First-principles data

Within DFT (r2SCAN), a vanadium substitutional on tantalum in Ta2N in P-31m (remark: not checked against measurements) is found to have a solution energy of V relative to bulk V and bulk Ta of 0.19 eV. Within hybrid DFT (HSE06), an erbium substitutional on lead in orthorhombic ZrPbO3 (on the 4h site with 8 O neighbours at a mean 2.73 Å) (remark: the host's gap is unsure; the carriers may be the host's own; this method missed its lab check; 4f levels left out) is found to have a trap level Et − Ev (1+/1−) of 3.57 eV and a trap depth Ec − Et (1+/1−) of 0.35 eV.